Computed values

## Fe13Ge2 (111) surface (C2/m)
DFT (r2SCAN) results
surface formation energy: 2.29 J m⁻²

## L12 TiRh3
DFT (r2SCAN) results
heat of formation: -0.67 eV/atom

## V2SiO4 (Fd-3m)
r2SCAN+U results
bulk modulus B: 204 GPa

## UCu2P2 (P-3m1)
DFT (r2SCAN) results
mass density: 8.40 g/cm^3
ΔE vs. competing phases: -88 meV per atom
electronic density of states at the Fermi level N(E_F): 0.28 per eV per atom

## selenium (Se) (R-3)
hybrid DFT (HSE06) results
computed VBM–CBM gap: 2.03 eV
expt.: band gap 1.9 eV (rhombohedral (Se6 rings))

## SrCa2N2 (P-3m1)
r2SCAN+rVV10 results
mass density: 3.56 g/cm^3
ΔE vs. competing phases: 26 meV per atom
cohesive energy E_c: 4.08 eV/atom

## Li2Ta4O11 (R-3c)
an optimally tuned hybrid (PBE-based) results
tuned fraction of short-range exact exchange: 26.0 %
⟨r²⟩ − ⟨r⟩² of the Wannier function used for tuning: 1.09 Å²

## Sr2(CN2)Cl2 (C2/m)
r2SCAN+rVV10 results
mass density: 3.26 g/cm^3
ΔE vs. competing phases: -38 meV per atom
cohesive energy E_c: 5.28 eV/atom